Calculations on Be4 Cu1 O5 (P$\bar{4}$m2) with r2SCAN+U yield a frequency of the lowest-lying optical mode of 84 cm^-1.